Computed values

crystal; case; method; remark; average Bader charge, before surface modification, on surface Ga atoms that receive 1 added F [e]; q_Ga from Bader analysis, averaged over surface Ga with 1 bonded added F, after modification [e]; mean Ga–O back-bond length before modification, for back bonds that stay intact, surface Ga bonded to 1 of the added F [Å]; mean Ga–O back-bond length after modification, intact back bonds of surface Ga bonded to 1 added F [Å]
a rearranged form of amorphous InGaZnO4 with OH, after adsorbing 0.9 HF per nm²; 1.16 nm² cell; r2SCAN+rVV10; one patch of a glass that a learned potential made; 1.89; 2.01; 1.870; 1.933